TiN (Fm-3m, no. 225), brittle cleavage along a (100) sheet of Al solutes occupying Ti lattice sites, Al at 2.79 atoms per nm² = 1 per 4 primitive cells of the plane, no net charge, fracture between atomic planes spaced 2.12 Å, Ti+N-terminated on both sides by r2SCAN (remark: not checked against measurements) => change in work of separation per Al solute atom vs. the undoped crystal, without surface relaxation -0.04 eV, ideal cleavage strength (rigid separation) 32.0 GPa, relative change in cohesive strength (peak traction) vs. the pure crystal -0.3 %